r²SCAN+rVV10 predicts that the reaction OH* + BuSH → SBu* + H2O (BuSH = butanethiol) on HfO<sub>2</sub>(-111) (monoclinic, hydroxylated, terminal OH 2.3/nm², bridging OH 2.3/nm²) (1.31 nm² cell) has a d(Hf–S) of the new bond in the product of 2.54 Å.